Calculated properties

interstitial H in amorphous Ga-Sn-Zn-O with an Ga:Sn:Zn atomic ratio of 1:2:4 / HSE06 hybrid DFT (remark: a learned potential made the glass; probably too shallow; leaves out levels buried in the valence band) / standard deviation over sites of the filled Kohn-Sham level of H (charge -1): 0.33 eV
H_i defect in amorphous In-Si oxide, cation ratio In:Si = 14:1 / DD-PBE0 (remark: a learned potential made the glass; leaves out levels buried in the valence band) / standard deviation over sites of the filled Kohn-Sham level of H (charge -1): 0.19 eV